Calculated properties

Task: estimate the ωB97X-D3(BJ) result for the protolytic elimination of HBr from TaBr2Cl3 + HCl to form TaBrCl4 in the gas phase.
Answer: Ta-Br distance (reacting bond in the first reactant) 2.42 Å, Ta-Br Mayer bond order (reacting bond in the first reactant) 1.22, Hirshfeld charge on the Ta in the first reactant 0.55 e, H-Cl distance (reacting bond in the second reactant) 1.28 Å and H-Cl Mayer bond order (reacting bond in the second reactant) 0.99